Relaxed structures from a DFT study of CH3CO adsorbed on Al/Cu-terminated η2-CuAl(001) (axes b < c < a)

They can include metastable forms and reference structures, such as a clean host or a free molecule. Learned potentials proposed many of the starting structures, and made any amorphous part.

A slab (Al60C2Cu55H3O), relaxed in rev-vdW-DF2 with the first 80 atoms held:
121
Lattice="11.861 0 0 -5.7262 10.3872 0 0 0 27.5" pbc="T T F"
Al 3.222 1.439 6
Cu 5.719 1.651 6.026
Al -0.295 3.516 6
Cu 2.202 3.728 6.026
Al 8.048 5.594 6
Cu -1.315 5.806 6.026
Al 4.531 7.671 6
Cu 7.028 7.883 6.026
Al 1.013 9.749 6
Cu 3.511 9.961 6.026
Al 8.217 1.863 6.053
Al 4.699 3.94 6.053
Al 1.182 6.018 6.053
Al -2.335 8.095 6.053
Al 6.008 10.173 6.053
Cu 1.074 1.818 7.314
Cu 9.417 3.895 7.314
Cu 5.9 5.973 7.314
Cu 2.382 8.05 7.314
Cu -1.135 10.128 7.314
Cu 10.333 1.429 7.399
Cu 6.815 3.507 7.399
Cu 3.298 5.584 7.399
Cu -0.219 7.662 7.399
Cu -3.737 9.739 7.399
Al 5.745 1.694 8.638
Al 2.228 3.772 8.638
Al -1.29 5.849 8.638
Al 7.054 7.926 8.638
Al 3.536 10.004 8.638
Al 2.954 0.985 8.86
Al -0.563 3.063 8.86
Al 7.78 5.14 8.86
Al 4.263 7.217 8.86
Al 0.745 9.295 8.86
Al 0.163 0.276 9.083
Al 8.507 2.353 9.083
Al 4.989 4.431 9.083
Al 1.472 6.508 9.083
Al -2.046 8.586 9.083
Cu 7.436 0.541 10.321
Cu 3.919 2.618 10.321
Cu 0.401 4.696 10.321
Cu -3.116 6.773 10.321
Cu 5.227 8.851 10.321
Cu 4.834 0.152 10.406
Cu 1.317 2.229 10.406
Cu -2.201 4.307 10.406
Cu 6.143 6.384 10.406
Cu 2.625 8.462 10.406
Al 9.552 0.107 11.668
Cu 0.189 0.319 11.694
Al 2.686 0.531 11.72
Al 6.035 2.185 11.668
Cu 8.532 2.397 11.694
Al -0.832 2.608 11.72
Al 2.517 4.262 11.668
Cu 5.015 4.474 11.694
Al 7.512 4.686 11.72
Al -1 6.34 11.668
Cu 1.497 6.551 11.694
Al 3.995 6.763 11.72
Al -4.518 8.417 11.668
Cu -2.02 8.629 11.694
Al 0.477 8.841 11.72
Cu 7.404 0.486 12.982
Cu 3.886 2.564 12.982
Cu 0.369 4.641 12.982
Cu -3.148 6.718 12.982
Cu 5.195 8.796 12.982
Cu 4.802 0.097 13.067
Cu 1.284 2.175 13.067
Cu -2.233 4.252 13.067
Cu 6.111 6.33 13.067
Cu 2.593 8.407 13.067
Al 0.214 0.362 14.305
Al 8.557 2.44 14.305
Al 5.04 4.517 14.305
Al 1.523 6.595 14.305
Al -1.995 8.672 14.305
Al 5.785 1.757 14.537
Al 2.273 3.84 14.533
Al -1.225 5.917 14.514
Al 3.58 10.075 14.524
Al 7.047 7.966 14.573
Al 2.986 1.041 14.731
Al 7.827 5.149 14.731
Al -0.533 3.109 14.756
Al 4.255 7.283 14.754
Al 0.769 9.336 14.762
Cu -2.894 7.167 16.016
Cu -3.79 9.603 15.99
Cu 10.246 1.286 16.073
Cu 6.727 3.369 16.078
Cu 3.232 5.446 16.08
Cu -0.349 7.536 16.116
Cu 7.674 0.964 16.183
Cu 4.19 3.061 16.189
Cu 0.663 5.132 16.173
Cu 5.509 9.284 16.207
Al 0.592 0.964 17.114
Al 8.924 3.073 17.114
Al 5.456 5.203 17.136
Al 1.894 7.22 17.113
Cu 3.034 1.124 17.218
Cu 7.888 5.307 17.238
Al 5.458 1.221 17.275
Cu -0.472 3.214 17.253
Al 2.002 3.373 17.296
Al -1.528 5.485 17.28
Cu 4.391 7.386 17.265
Cu 0.784 9.42 17.273
Al 3.295 9.606 17.297
Al 6.945 7.662 17.532
Al -1.783 9.146 17.453
O -2.589 8.594 19.056
C -3.768 8.085 19.165
H 6.888 7.018 20.603
C -4.189 7.786 20.57
H -4.619 8.713 20.993
H -3.333 7.501 21.2

A slab (Al60C2Cu55H3O), relaxed in rev-vdW-DF2 with the first 80 atoms held:
121
Lattice="11.861 0 0 -5.7262 10.3872 0 0 0 27.5" pbc="T T F"
Al 3.222 1.439 6
Cu 5.719 1.651 6.026
Al -0.295 3.516 6
Cu 2.202 3.728 6.026
Al 8.048 5.594 6
Cu -1.315 5.806 6.026
Al 4.531 7.671 6
Cu 7.028 7.883 6.026
Al 1.013 9.749 6
Cu 3.511 9.961 6.026
Al 8.217 1.863 6.053
Al 4.699 3.94 6.053
Al 1.182 6.018 6.053
Al -2.335 8.095 6.053
Al 6.008 10.173 6.053
Cu 1.074 1.818 7.314
Cu 9.417 3.895 7.314
Cu 5.9 5.973 7.314
Cu 2.382 8.05 7.314
Cu -1.135 10.128 7.314
Cu 10.333 1.429 7.399
Cu 6.815 3.507 7.399
Cu 3.298 5.584 7.399
Cu -0.219 7.662 7.399
Cu -3.737 9.739 7.399
Al 5.745 1.694 8.638
Al 2.228 3.772 8.638
Al -1.29 5.849 8.638
Al 7.054 7.926 8.638
Al 3.536 10.004 8.638
Al 2.954 0.985 8.86
Al -0.563 3.063 8.86
Al 7.78 5.14 8.86
Al 4.263 7.217 8.86
Al 0.745 9.295 8.86
Al 0.163 0.276 9.083
Al 8.507 2.353 9.083
Al 4.989 4.431 9.083
Al 1.472 6.508 9.083
Al -2.046 8.586 9.083
Cu 7.436 0.541 10.321
Cu 3.919 2.618 10.321
Cu 0.401 4.696 10.321
Cu -3.116 6.773 10.321
Cu 5.227 8.851 10.321
Cu 4.834 0.152 10.406
Cu 1.317 2.229 10.406
Cu -2.201 4.307 10.406
Cu 6.143 6.384 10.406
Cu 2.625 8.462 10.406
Al 9.552 0.107 11.668
Cu 0.189 0.319 11.694
Al 2.686 0.531 11.72
Al 6.035 2.185 11.668
Cu 8.532 2.397 11.694
Al -0.832 2.608 11.72
Al 2.517 4.262 11.668
Cu 5.015 4.474 11.694
Al 7.512 4.686 11.72
Al -1 6.34 11.668
Cu 1.497 6.551 11.694
Al 3.995 6.763 11.72
Al -4.518 8.417 11.668
Cu -2.02 8.629 11.694
Al 0.477 8.841 11.72
Cu 7.404 0.486 12.982
Cu 3.886 2.564 12.982
Cu 0.369 4.641 12.982
Cu -3.148 6.718 12.982
Cu 5.195 8.796 12.982
Cu 4.802 0.097 13.067
Cu 1.284 2.175 13.067
Cu -2.233 4.252 13.067
Cu 6.111 6.33 13.067
Cu 2.593 8.407 13.067
Al 0.214 0.362 14.305
Al 8.557 2.44 14.305
Al 5.04 4.517 14.305
Al 1.523 6.595 14.305
Al -1.995 8.672 14.305
Al 5.789 1.765 14.525
Al 2.268 3.834 14.537
Al -1.244 5.917 14.533
Al 7.118 7.995 14.514
Al 3.529 10.044 14.573
Al -0.532 3.118 14.731
Al 4.31 7.227 14.731
Al 2.977 1.027 14.762
Al 7.81 5.186 14.756
Al 0.737 9.36 14.754
Cu 10.28 1.294 15.99
Cu 5.45 9.245 16.017
Cu 6.729 3.364 16.073
Cu 3.209 5.447 16.078
Cu -0.286 7.524 16.08
Cu -3.867 9.614 16.116
Cu 7.717 0.974 16.206
Cu 4.156 3.041 16.183
Cu 0.673 5.138 16.189
Cu -2.854 7.21 16.173
Al 8.935 3.041 17.114
Al 5.406 5.151 17.114
Al 1.938 7.281 17.136
Al -1.623 9.297 17.113
Cu -0.484 3.202 17.218
Cu 4.37 7.385 17.238
Cu 2.993 1.11 17.273
Al 5.504 1.296 17.297
Al 1.94 3.299 17.275
Cu 7.871 5.292 17.253
Al -1.516 5.451 17.296
Al 6.815 7.563 17.281
Cu 0.873 9.463 17.265
Al 0.425 0.836 17.454
Al 3.427 9.74 17.531
O 11.476 0.289 19.058
C 4.569 10.174 19.166
H 3.356 9.12 20.608
C 4.136 9.893 20.571
H 9.42 0.437 20.974
H 4.987 9.624 21.215

A slab (Al60C2Cu55H3O), relaxed in rev-vdW-DF2 with the first 80 atoms held:
121
Lattice="11.861 0 0 -5.7262 10.3872 0 0 0 27.5" pbc="T T F"
Al 3.222 1.439 6
Cu 5.719 1.651 6.026
Al -0.295 3.516 6
Cu 2.202 3.728 6.026
Al 8.048 5.594 6
Cu -1.315 5.806 6.026
Al 4.531 7.671 6
Cu 7.028 7.883 6.026
Al 1.013 9.749 6
Cu 3.511 9.961 6.026
Al 8.217 1.863 6.053
Al 4.699 3.94 6.053
Al 1.182 6.018 6.053
Al -2.335 8.095 6.053
Al 6.008 10.173 6.053
Cu 1.074 1.818 7.314
Cu 9.417 3.895 7.314
Cu 5.9 5.973 7.314
Cu 2.382 8.05 7.314
Cu -1.135 10.128 7.314
Cu 10.333 1.429 7.399
Cu 6.815 3.507 7.399
Cu 3.298 5.584 7.399
Cu -0.219 7.662 7.399
Cu -3.737 9.739 7.399
Al 5.745 1.694 8.638
Al 2.228 3.772 8.638
Al -1.29 5.849 8.638
Al 7.054 7.926 8.638
Al 3.536 10.004 8.638
Al 2.954 0.985 8.86
Al -0.563 3.063 8.86
Al 7.78 5.14 8.86
Al 4.263 7.217 8.86
Al 0.745 9.295 8.86
Al 0.163 0.276 9.083
Al 8.507 2.353 9.083
Al 4.989 4.431 9.083
Al 1.472 6.508 9.083
Al -2.046 8.586 9.083
Cu 7.436 0.541 10.321
Cu 3.919 2.618 10.321
Cu 0.401 4.696 10.321
Cu -3.116 6.773 10.321
Cu 5.227 8.851 10.321
Cu 4.834 0.152 10.406
Cu 1.317 2.229 10.406
Cu -2.201 4.307 10.406
Cu 6.143 6.384 10.406
Cu 2.625 8.462 10.406
Al 9.552 0.107 11.668
Cu 0.189 0.319 11.694
Al 2.686 0.531 11.72
Al 6.035 2.185 11.668
Cu 8.532 2.397 11.694
Al -0.832 2.608 11.72
Al 2.517 4.262 11.668
Cu 5.015 4.474 11.694
Al 7.512 4.686 11.72
Al -1 6.34 11.668
Cu 1.497 6.551 11.694
Al 3.995 6.763 11.72
Al -4.518 8.417 11.668
Cu -2.02 8.629 11.694
Al 0.477 8.841 11.72
Cu 7.404 0.486 12.982
Cu 3.886 2.564 12.982
Cu 0.369 4.641 12.982
Cu -3.148 6.718 12.982
Cu 5.195 8.796 12.982
Cu 4.802 0.097 13.067
Cu 1.284 2.175 13.067
Cu -2.233 4.252 13.067
Cu 6.111 6.33 13.067
Cu 2.593 8.407 13.067
Al 0.214 0.362 14.305
Al 8.557 2.44 14.305
Al 5.04 4.517 14.305
Al 1.523 6.595 14.305
Al -1.995 8.672 14.305
Al 5.792 1.762 14.526
Al 2.268 3.833 14.535
Al -1.245 5.923 14.53
Al 7.112 7.989 14.527
Al 3.532 10.05 14.56
Al -0.53 3.126 14.743
Al 4.304 7.232 14.726
Al 2.981 1.03 14.76
Al 7.815 5.182 14.754
Al 0.747 9.359 14.759
Cu 10.28 1.295 15.977
Cu 5.447 9.253 16.038
Cu 6.727 3.367 16.067
Cu 3.207 5.445 16.071
Cu -0.282 7.522 16.082
Cu -3.856 9.618 16.103
Cu 7.728 0.973 16.218
Cu 4.159 3.043 16.18
Cu 0.669 5.127 16.189
Cu -2.855 7.218 16.188
Al 8.933 3.046 17.104
Al 5.407 5.154 17.106
Al 1.936 7.272 17.134
Al -1.615 9.301 17.111
Cu -0.491 3.188 17.247
Cu 4.36 7.382 17.22
Cu 3.006 1.111 17.273
Al 5.51 1.301 17.296
Al 1.938 3.285 17.272
Cu 7.868 5.299 17.252
Al -1.516 5.446 17.297
Al 6.811 7.576 17.3
Cu 0.887 9.464 17.27
Al 0.435 0.812 17.474
Al 3.44 9.73 17.525
O 4.291 10.319 19.09
C 11.215 0.404 19.16
C -0.167 0.672 20.551
H 0.62 1.438 20.567
H -5.444 10.122 20.932
H 10.867 0.942 21.226

A slab (Al60C2Cu55H3O), relaxed in rev-vdW-DF2 with the first 80 atoms held:
121
Lattice="11.861 0 0 -5.7262 10.3872 0 0 0 27.5" pbc="T T F"
Al 3.222 1.439 6
Cu 5.719 1.651 6.026
Al -0.295 3.516 6
Cu 2.202 3.728 6.026
Al 8.048 5.594 6
Cu -1.315 5.806 6.026
Al 4.531 7.671 6
Cu 7.028 7.883 6.026
Al 1.013 9.749 6
Cu 3.511 9.961 6.026
Al 8.217 1.863 6.053
Al 4.699 3.94 6.053
Al 1.182 6.018 6.053
Al -2.335 8.095 6.053
Al 6.008 10.173 6.053
Cu 1.074 1.818 7.314
Cu 9.417 3.895 7.314
Cu 5.9 5.973 7.314
Cu 2.382 8.05 7.314
Cu -1.135 10.128 7.314
Cu 10.333 1.429 7.399
Cu 6.815 3.507 7.399
Cu 3.298 5.584 7.399
Cu -0.219 7.662 7.399
Cu -3.737 9.739 7.399
Al 5.745 1.694 8.638
Al 2.228 3.772 8.638
Al -1.29 5.849 8.638
Al 7.054 7.926 8.638
Al 3.536 10.004 8.638
Al 2.954 0.985 8.86
Al -0.563 3.063 8.86
Al 7.78 5.14 8.86
Al 4.263 7.217 8.86
Al 0.745 9.295 8.86
Al 0.163 0.276 9.083
Al 8.507 2.353 9.083
Al 4.989 4.431 9.083
Al 1.472 6.508 9.083
Al -2.046 8.586 9.083
Cu 7.436 0.541 10.321
Cu 3.919 2.618 10.321
Cu 0.401 4.696 10.321
Cu -3.116 6.773 10.321
Cu 5.227 8.851 10.321
Cu 4.834 0.152 10.406
Cu 1.317 2.229 10.406
Cu -2.201 4.307 10.406
Cu 6.143 6.384 10.406
Cu 2.625 8.462 10.406
Al 9.552 0.107 11.668
Cu 0.189 0.319 11.694
Al 2.686 0.531 11.72
Al 6.035 2.185 11.668
Cu 8.532 2.397 11.694
Al -0.832 2.608 11.72
Al 2.517 4.262 11.668
Cu 5.015 4.474 11.694
Al 7.512 4.686 11.72
Al -1 6.34 11.668
Cu 1.497 6.551 11.694
Al 3.995 6.763 11.72
Al -4.518 8.417 11.668
Cu -2.02 8.629 11.694
Al 0.477 8.841 11.72
Cu 7.404 0.486 12.982
Cu 3.886 2.564 12.982
Cu 0.369 4.641 12.982
Cu -3.148 6.718 12.982
Cu 5.195 8.796 12.982
Cu 4.802 0.097 13.067
Cu 1.284 2.175 13.067
Cu -2.233 4.252 13.067
Cu 6.111 6.33 13.067
Cu 2.593 8.407 13.067
Al 0.214 0.362 14.305
Al 8.557 2.44 14.305
Al 5.04 4.517 14.305
Al 1.523 6.595 14.305
Al -1.995 8.672 14.305
Al 5.789 1.763 14.54
Al 2.282 3.855 14.526
Al 3.582 10.079 14.529
Al -1.211 5.824 14.576
Al 7.005 7.983 14.554
Al 2.999 1.057 14.74
Al 7.774 5.13 14.733
Al -0.489 3.066 14.757
Al 4.263 7.294 14.785
Al 0.765 9.345 14.772
Cu -2.926 7.08 15.754
Cu -3.812 9.625 15.94
Cu 10.232 1.29 16.086
Cu 6.731 3.365 16.095
Cu 3.252 5.44 16.098
Cu -0.366 7.526 16.081
Cu 7.665 0.954 16.204
Cu 4.173 3.026 16.188
Cu 0.68 5.152 16.225
Cu 5.534 9.294 16.273
Al 0.579 0.998 17.111
Al 8.941 3.12 17.115
Al 1.915 7.225 17.104
Al 5.456 5.164 17.152
Cu 3.032 1.044 17.256
Al 5.452 1.209 17.28
Cu -0.5 3.272 17.263
Al 1.995 3.351 17.297
Cu 7.87 5.346 17.296
Cu 4.465 7.381 17.307
Cu 0.738 9.387 17.297
Al 3.288 9.594 17.293
Al -1.466 5.616 17.508
Al 7.123 7.677 17.492
Al -1.926 8.964 17.45
O -3.136 7.923 18.522
C -2.86 6.447 18.687
C -3.068 6.101 20.138
H 8.982 5.029 20.305
H 7.766 6.32 20.482
H -2.375 6.676 20.779

A slab (Al60C2Cu55H3O), relaxed in rev-vdW-DF2 with the first 80 atoms held:
121
Lattice="11.861 0 0 -5.7262 10.3872 0 0 0 27.5" pbc="T T F"
Al 3.222 1.439 6
Cu 5.719 1.651 6.026
Al -0.295 3.516 6
Cu 2.202 3.728 6.026
Al 8.048 5.594 6
Cu -1.315 5.806 6.026
Al 4.531 7.671 6
Cu 7.028 7.883 6.026
Al 1.013 9.749 6
Cu 3.511 9.961 6.026
Al 8.217 1.863 6.053
Al 4.699 3.94 6.053
Al 1.182 6.018 6.053
Al -2.335 8.095 6.053
Al 6.008 10.173 6.053
Cu 1.074 1.818 7.314
Cu 9.417 3.895 7.314
Cu 5.9 5.973 7.314
Cu 2.382 8.05 7.314
Cu -1.135 10.128 7.314
Cu 10.333 1.429 7.399
Cu 6.815 3.507 7.399
Cu 3.298 5.584 7.399
Cu -0.219 7.662 7.399
Cu -3.737 9.739 7.399
Al 5.745 1.694 8.638
Al 2.228 3.772 8.638
Al -1.29 5.849 8.638
Al 7.054 7.926 8.638
Al 3.536 10.004 8.638
Al 2.954 0.985 8.86
Al -0.563 3.063 8.86
Al 7.78 5.14 8.86
Al 4.263 7.217 8.86
Al 0.745 9.295 8.86
Al 0.163 0.276 9.083
Al 8.507 2.353 9.083
Al 4.989 4.431 9.083
Al 1.472 6.508 9.083
Al -2.046 8.586 9.083
Cu 7.436 0.541 10.321
Cu 3.919 2.618 10.321
Cu 0.401 4.696 10.321
Cu -3.116 6.773 10.321
Cu 5.227 8.851 10.321
Cu 4.834 0.152 10.406
Cu 1.317 2.229 10.406
Cu -2.201 4.307 10.406
Cu 6.143 6.384 10.406
Cu 2.625 8.462 10.406
Al 9.552 0.107 11.668
Cu 0.189 0.319 11.694
Al 2.686 0.531 11.72
Al 6.035 2.185 11.668
Cu 8.532 2.397 11.694
Al -0.832 2.608 11.72
Al 2.517 4.262 11.668
Cu 5.015 4.474 11.694
Al 7.512 4.686 11.72
Al -1 6.34 11.668
Cu 1.497 6.551 11.694
Al 3.995 6.763 11.72
Al -4.518 8.417 11.668
Cu -2.02 8.629 11.694
Al 0.477 8.841 11.72
Cu 7.404 0.486 12.982
Cu 3.886 2.564 12.982
Cu 0.369 4.641 12.982
Cu -3.148 6.718 12.982
Cu 5.195 8.796 12.982
Cu 4.802 0.097 13.067
Cu 1.284 2.175 13.067
Cu -2.233 4.252 13.067
Cu 6.111 6.33 13.067
Cu 2.593 8.407 13.067
Al 0.214 0.362 14.305
Al 8.557 2.44 14.305
Al 5.04 4.517 14.305
Al 1.523 6.595 14.305
Al -1.995 8.672 14.305
Al 5.785 1.765 14.534
Al 2.274 3.834 14.527
Al -1.22 5.924 14.496
Al 7.068 7.994 14.539
Al 3.575 10.076 14.523
Al 4.267 7.277 14.739
Al 2.985 1.034 14.764
Al -0.537 3.124 14.759
Al 7.846 5.189 14.835
Al 0.768 9.348 14.759
Cu 10.257 1.293 16.055
Cu 6.747 3.369 16.074
Cu 3.218 5.441 16.062
Cu -2.894 7.187 16.087
Cu -0.304 7.515 16.084
Cu -3.817 9.586 16.087
Cu 7.697 0.964 16.174
Cu 4.192 3.063 16.2
Cu 0.668 5.128 16.169
Cu 5.495 9.305 16.185
Al 0.589 0.996 17.124
Al 8.934 3.039 17.133
Al 5.445 5.195 17.088
Al 1.917 7.225 17.112
Al -1.628 9.279 17.135
Cu 4.386 7.375 17.231
Cu 3.053 1.135 17.266
Al 5.522 1.297 17.308
Cu -0.474 3.223 17.268
Al 2.002 3.381 17.303
Al -1.519 5.469 17.257
Cu 0.842 9.441 17.269
Al 3.322 9.61 17.307
Cu 7.886 5.263 17.437
Al 6.853 7.649 17.444
C 7.805 6.14 19.178
O 7.439 7.379 19.214
H 8.911 4.765 20.417
C 8.137 5.539 20.507
H 7.223 5.038 20.876
H -3.436 6.308 21.24
